scalar-relativistic r2SCAN run on an isolated pair of neutral Ge and Re atoms, lowest electronic state found, spin-unrestricted finished: expectation value of S² (1.4 Å apart) = 3.76, expectation value of S² (1.5 Å apart) = 3.79, expectation value of S² (1.6 Å apart) = 3.78, expectation value of S² (1.8 Å apart) = 3.80, expectation value of S² (2 Å apart) = 3.87, expectation value of S² (2.2 Å apart) = 4.13
CCSD(T)//ωB97X-D3(BJ) run on the gas-phase dissociative ionization e⁻ + AlCl2(NC4H8) → AlCl2 + NC4H8⁺ (rearranged) + 2 e⁻, ligand: pyrrolidino (remark: not checked against measurements) finished: thermochemical threshold energy at 0 K = 9.27 eV